Computed values

At the GGA-PBEsol level, tetragonal Ba₃HfO₇Ti (space group I4mm, #107) shows an average volume per atom of 15 A^3/atom.